Within RPBE//r2SCAN+rVV10, the reaction F* + H* → HF (ligand's removal by adsorbed hydrogen; following HF → F* + H*) on bare Ru(0001) (1.01 nm² cell) (remark: not checked against measurements) is found to have a reaction energy with products at infinite separation of 0.50 eV, a reaction energy ΔE before by-product desorption, products adsorbed of 0.58 eV and an E_des of the gaseous product of -0.08 eV.
Within rev-vdW-DF2, the reaction AlF* + H* → Al* + HF* on W(110) (remark: this method puts whole depositions too far uphill) is found to have a reaction energy at infinite separation of the adsorbed species of 2.41 eV.
The reaction O-H* + MoO2Cl2 → O-MoO2Cl* + HCl at a full inhibitor layer of HCOOH (bound by HCOOH + OH* → CHO2* + H2O; 4.5 per nm²), less one molecule per cell, on amorphous Al2O3 film surface with an areal OH density of 7.2/nm² (1.11 nm² cell) was studied in HSE06-D3(BJ)//r2SCAN+rVV10 (remark: not checked against measurements; one patch of a glass that a learned potential made; the slab has a lower form), where its ΔE_rxn (separated reactants → adsorbed products) equals -0.23 eV and its ΔE, separated reactants → separated products equals 0.30 eV.
SiHCl(ads) → SiCl(ads) + H(ads) on Si-terminated C54-phase TiSi2(111) was studied in rev-vdW-DF2 (remark: not checked against measurements), where its reaction energy at infinite separation of the adsorbed species equals 0.04 eV.
Within rev-vdW-DF2, CCHCHCHCHCC* → CCHCHCCHCC* + H* on Mo(110) (remark: not checked against measurements) is found to have a reaction energy at infinite separation of the adsorbed species of -0.28 eV.
H2(ads) → 2 H(ads) on Rh(111) with 7.9 preadsorbed H atoms per nm² (1.01 nm² cell) was studied in rev-vdW-DF2 (remark: not checked against measurements), where its reaction energy at infinite separation of the adsorbed species equals -0.54 eV.
the surface reaction SiFN(CH3)2* → SiN(CH3)2* + F* on the Si-terminated PtSi(011) surface (axes b < a < c) was studied in optB88-vdW//rev-vdW-DF2 (remark: not checked against measurements), where its reaction energy at infinite separation of the adsorbed species equals -0.15 eV.
Within rev-vdW-DF2, cleavage of hydrogen from surface-bound CHCHNH2, with CHCHNH and H both staying adsorbed, on NiSi2(111) terminated by silicon (remark: not checked against measurements) is found to have a reaction energy at infinite separation of the adsorbed species of -0.41 eV.
The ligand transfer F* + BCl3 → Cl* + BFCl2, which hands Cl to a top Hf atom (originally bonded to 5 F and 3 O) on fluorinated monoclinic HfO2(-111) surface at a F coverage of 18.3 nm⁻² (1.31 nm² cell) was studied in HSE06-D3(BJ)//r2SCAN+rVV10 (remark: not checked against measurements; a surface atom is also pulled from its site; the product has a lower form; the starting site has a lower form; the surface is metastable, as it has a lower form), where its E_rxn, isolated reactants to isolated products equals 0.16 eV and its desorption energy (E_des) of the gas-phase product equals 0.53 eV.
Within r2SCAN+rVV10//rev-vdW-DF2, the reaction Ti(CH3CH(CH3)O)(NH2)* → Ti(CH3CH(CH3)OH)(NH)* on N/Ti-terminated TiN(100) (remark: this method puts whole depositions too far uphill) is found to have a reaction energy at infinite separation of the adsorbed species of 2.00 eV.
The etch step (*O)SiF3 + CF4(g) → *OCF3 + SiF4(g) (CF4 breaking the last Si-O back bond; once the site has reacted with 1 HF) on α-quartz SiO2(0001) with a silanol number of 9.7 OH/nm² (all geminal) (1.44 nm² cell) was studied in HSE06-D3(BJ)//r2SCAN+rVV10 (remark: not checked against measurements), where its E(separated products) − E(separated reactants) equals 0.26 eV.
Within r2SCAN+rVV10//rev-vdW-DF2, loss of one F atom from adsorbed MoF3 to the surface, forming MoF2* and F*, on Si-terminated MoSi2(112) in the tetragonal phase (remark: this method puts whole depositions too far uphill; the surface itself rearranges) is found to have a reaction energy at infinite separation of the adsorbed species of -0.31 eV.